Calculated properties

formula, space group, system, theory, remark, result
clean (111) facet of Cu, -, "SiH3(NSi2H6) adsorbed, 0.88 nm² supercell, gas pressure 10 Pa", transition-state theory on r2SCAN+rVV10, -, "log₁₀ of the equilibrium fractional surface coverage of the undissociated molecule at 250 °C, reactions excluded -1.5"
4H-silicon carbide, -, "Be dopant on a C site (Be_{C}), at the k site of C, total magnetic moment 1 μ_B for q = -1 and 0 μ_B for q = -2", r2SCAN, "the same atoms are lower as another defect; such barriers missed their lab check, and real ones can be far lower", "classical electron capture barrier at charge -1 from the configuration coordinate diagram 0.07 eV; Marcus-theory energy barrier to electron capture, initial charge -1 0.06 eV; Marcus activation energy for hole capture by the defect in charge state -2 1.48 eV"
zinc-blende boron phosphide, -, "Sb dopant on a B site (Sb_{B}), electrically neutral", HSE06 (partly with r2SCAN force constants) + T-matrix and Boltzmann transport, "the same calculation in r2SCAN missed its lab check; rough, as its electronic state depends on the k-points", "κph (T = 300 K, n_def = 1 × 10¹⁷ cm⁻³) 530 W/m·K; lattice thermal conductivity at 300 K for a defect concentration of 1 × 10¹⁸ cm⁻³ 500 W/m·K; lattice thermal conductivity κl (300 K, 1e19 defects/cm³) 366 W/m·K; phonon thermal conductivity at 300 K and a defect density of 1 × 10²⁰ cm⁻³ 134 W/m·K"
monoclinic hafnia, #14, "C dopant on an O site adjacent to interstitial H (C_{O}–H_{i}), O site type: 4 × Hf at mean 2.20 Å, spin polarization 1 μB at q = -2 and 0 μB at q = -3", HSE06, one charge is never the lowest (negative U); the pair isn't bound at some charges; such values missed their lab check, full width at half maximum of the emission band at 0 K for electron capture at charge -2 0.50 eV
CH2CHC(O)CHCHCHC* → CH2CHC(O)CHCCHC* + H* on Rh(111), -, -, harmonic transition-state theory on rev-vdW-DF2, this method missed its lab check on barriers, "log10 kf(200 °C) in s⁻¹ 8.1; log10 kf(300 °C) in s⁻¹ 9.1; log10 kf(400 °C) in s⁻¹ 9.7; log₁₀(k_−1/s⁻¹), reverse step, per site with θ = 1 for each reacting adsorbate, T = 300 °C 8.4"
"conversion of cyclo[CH(SiH3)CHCHCHCH]* to cyclo[CH(SiH2)CHCHCHCH]* + H* over PtSi(011) (Si-terminated, axes chosen so that b < a < c)", -, -, harmonic transition-state theory on r2SCAN+rVV10//rev-vdW-DF2, the same calculation in rev-vdW-DF2 missed its lab check on barriers; DFT didn't follow the whole path, "log10 kf(200 °C) in s⁻¹ 7.0; log10 kf(300 °C) in s⁻¹ 7.8; log10 kf(400 °C) in s⁻¹ 8.4; log₁₀(k_−1/s⁻¹), reverse step, per site with θ = 1 for each reacting adsorbate, T = 300 °C -0.6; log10 of the fraction of gas-phase collisions with the surface that lead to reaction at 300 °C 0.0"
amorphous In-Zn oxide (In:Zn = 2:1), -, "In atom (bonded to 5 O; 3.65 Å from the defect) at an O vacancy holding one H (charge -1; as H on metal; the missing O was bonded to 3 In and 1 Zn; nearest metals Zn at 1.8 Å, In at 1.8 Å, In at 2.2 Å, Zn at 2.9 Å and In at 3.2 Å)", LAK on r2SCAN geometries, "such values missed their lab check, which had only other elements; a learned potential made the glass; it may ionize in a larger cell; metals trap two of the electrons, and in HSE06 such forms are almost never as stable as charge +1", ¹¹⁵In C_Q 201 MHz
Bi on B's site in free-standing monolayer h-BN, -, -, HSE06, depends on the cell's size; not checked against measurements, neutral-defect formation energy with μ_Bi from solid Bi and μ_B from α-B 5.55 eV
CH3C adsorbed on Al/Co-terminated CoAl(110), -, -, rev-vdW-DF2, -, closest C(ads)–Co(surf) contact 1.83 Å; closest C(ads)–Al(surf) contact 2.41 Å; C–C bond length in the adsorbate 1.49 Å; d(C–H) in the adsorbate 1.10 Å
amorphous Ta2O5 with 4.7 OH per nm², -, "inhibitor layer of butanethiol (bound by BuSH + OH* → C4H9S* + H2O), 1.27 nm² cell", ωB97M-V//r2SCAN+rVV10, r2SCAN+rVV10 missed its lab check on layers' densities and losses; one patch of a glass that a learned potential made; the slab has a lower form, reaction energy per added molecule from 0 to 0.8 per nm² -0.22 eV; reaction energy per added molecule from 0.8 to 1.6 per nm² -0.09 eV; reaction energy per added molecule from 1.6 to 2.4 per nm² 0.12 eV
"amorphous Si3N4 film surface with NH2 and NH site densities of 4.3 and 4.3 nm⁻², respectively", -, "reaction N-H* + HfI4 → N-HfI3* + HI, 1.16 nm² supercell", r2SCAN+rVV10, not checked against measurements; its edge-sharing tetrahedra may be unusually reactive; one patch of a glass that a learned potential made; other bonds change too; the adsorbed by-product has given its proton to another atom; the slab has a lower form, E(adsorbed products) − E(separated reactants) -2.05 eV; energy required to desorb the gaseous product 1.01 eV
Cl_O in a-In2O3, -, mean across sites, r2SCAN, a learned potential made the glass; not checked against measurements; the sites that gave a value needn't be typical, "energy of reaction of ½Cl2 with the oxygen vacancy of charge 0 to give a filled site of charge +1 (Fermi level at the bottom of the conduction band, negative if energetically favourable) -1.99 eV; energy of reaction of ½Cl2 with the oxygen vacancy of charge +2 to give a filled site of charge +1 (Fermi level at the bottom of the conduction band, negative if energetically favourable) -1.04 eV"
a vacancy of Ti in amorphous Ti42C17N41, -, mean over sites, r2SCAN, not checked against measurements; a learned potential made the glass; sites were chosen for an easy hop of the host's atom, formation energy referenced to bulk Ti 3.78 eV
"single Ga atom on unsupported 1H-phase MoS2 monolayer with a Mo vacancy and three of the S atoms bonded to it also missing, cut from the upper face", -, -, r2SCAN+rVV10, this method missed its lab check, "E_bind at the most favourable binding site, free-atom reference, positive when bound 3.26 eV; energy of the transition state for crossing the sheet, with the free atom as zero -2.38 eV; E_f at the lowest-energy site (μ_Ga = bulk Ga) -0.23 eV; energy of the penetration transition state referenced to bulk Ga 0.65 eV; energy at the global minimum site vs. adatom on the pristine sheet -1.84 eV; energy change from an adatom on the pristine sheet to the transition state for crossing the sheet -0.96 eV"
amorphous In-Ga-Zn-O (In:Ga:Zn = 4:1:1), -, "Ga atom (bonded to 4 O and 1 H; to 4 O without the defect; 1.74 Å from the defect) at interstitial H (charge -1; as H on metal; nearest metals Zn at 1.7 Å, Ga at 1.7 Å, Zn at 2.3 Å, Zn at 2.7 Å and Ga at 3.1 Å)", r2SCAN, "such values missed their lab check; a learned potential made the glass; usually not the lowest form at this charge; the sign means little, as η is near 1", gallium-71 quadrupolar coupling C_Q -7.1 MHz; asymmetry parameter η of the electric field gradient tensor 0.92
anti-aligned van der Waals bilayer of PtSe2 with an AbC bottom layer and a CbA top layer, -, "-2% in-plane biaxial strain, sites labeled bottom to top, uppercase for anions and lowercase for cations", optB86b-vdW, not checked against measurements; sensitive to the choice of valence shells, stacking energy ΔE_stack relative to the AbC AcB registry 110.59 meV per unit cell; d_int (distance between the layers' facing atomic planes) 3.752 Å
amorphous In-Ga-Zn-O (In:Ga:Zn = 3:1:2), -, "Zn atom (bonded to 4 O; 3.41 Å from the defect) at an O vacancy holding two H (charge +2; as one H on metal and a hydroxyl; the missing O was bonded to 2 In and 1 Ga; nearest metals In at 2.1 Å, In at 2.4 Å, Ga at 2.4 Å, Ga at 3.2 Å and Zn at 3.5 Å)", r2SCAN, "not checked against measurements; a learned potential made the glass; without the cell's charged background, about 0.2 eV higher per unit of positive charge; with the core hole its sign may differ", initial-state zinc 1s core-electron binding energy minus its mean value in the film without defects -0.15 eV; initial-state Zn 1s core-level binding energy shift relative to the same atom in the defect-free structure -0.09 eV
gas-phase reaction AlH2 → AlH + H, -, -, r2SCAN-D4//PBE0-D3(BJ), not checked against measurements, enthalpy of bond dissociation at 298 K 230.5 kJ/mol
Ni substituting for Si at the asymmetric 104° grain boundary (2 -3 5)/(-1 0 -1) in MnP-type NiSi, -, "minimum-energy configuration among those tested, 1.58 antisite atoms/nm²", LAK + Landauer transport, the same calculation in r2SCAN missed its lab check on pure metals' clean boundaries; may depend on the cell's size; may not be converged, Sharvin-corrected specific resistance 2.00 fΩ m²; mean probability of electron backscattering into the (2 -3 5) grain for incidence from that grain 52.7 %; mean probability of electron backscattering into the (-1 0 -1) grain for incidence from that grain 56.0 %; ballistic Landauer conductance per unit area 0.2718 ×10¹⁵ S/m²
AlN (aluminum nitride), #186, "cleavage fracture along a (10-10) sheet of H_i defects, wurtzite-type, 1 H per 4 planar primitive cells (1.62 at./nm²), electrically neutral cell, fracture through the 1.79 Å gap between atomic planes, Al and N in the outermost layer of each face", r2SCAN, -, decohesion stress at 0.25 Å opening without atomic relaxation 36.9 GPa; decohesion stress at 0.45 Å opening without atomic relaxation 43.0 GPa; decohesion stress at 0.65 Å opening without atomic relaxation 40.6 GPa; decohesion stress at 0.9 Å opening without atomic relaxation 33.5 GPa; decohesion stress at 1.4 Å opening without atomic relaxation 18.5 GPa; decohesion stress at 2.2 Å opening without atomic relaxation 5.76 GPa
"Ca/Ge co-doped zinc-blende GaN (8.33% Ca and 8.33% Ge, as fractions of cation sites)", -, "relaxed lattice parameters and positions (zero stress), one Ga40Ca4Ge4N48 SQS, no configurational averaging", r2SCAN, not checked against measurements, total energy difference with respect to the wurtzite phase 4.6 meV per formula unit
polar orthorhombic (Pca21) ZrO2 with Nb on 12.5% of the cation sites and N on 6.25% of the anion sites, -, "stress-free, one quasi-random Zr28Nb4O60N4 cell, lowest unconstrained path found for polarization reversal in 32 formula units", LDA, not checked against measurements, switching barrier Eb 36.4 meV per formula unit
"Si(100)-(2×1), with one OH and one H on each dimer, and every OH on the same side of the row", -, "reaction O-H* + MoO2Cl2 → O-MoO2Cl* + HCl, 1.18 nm² cell, gas at 10 Pa", transition-state theory on HSE06-D3(BJ)//r2SCAN+rVV10, r2SCAN+rVV10 missed its lab check on sticking probabilities, "Arrhenius activation energy of the reaction from the adsorbed state at 250 °C 0.63 eV; common logarithm of the forward reaction rate coefficient (per second, from the adsorbed state) at 250 °C 6.8; lg(k_rev/s⁻¹), T = 250 °C 10.4; log10 of the reactive uptake coefficient at 250 °C -2.2"
a-SiO2 slab with 4.1 surface OH per nm², -, "reaction [C4H7O2]* + MoO2Cl2 → Cl* + [C4H7O2]MoO2Cl at a full inhibitor layer of butanoic acid (bound by nPrCOOH + OH* → C4H7O2* + H2O; 3.4 per nm²), 1.45 nm² supercell", ωB97M-V//r2SCAN+rVV10, not checked against measurements; one patch of a glass that a learned potential made; the slab has a lower form, "saddle-point energy relative to the isolated reactants 1.04 eV; activation barrier relative to the adsorbed state 1.89 eV; E(adsorbed products) − E(separated reactants) -0.54 eV; reaction energy including product desorption, relative to the separated reactants 0.58 eV"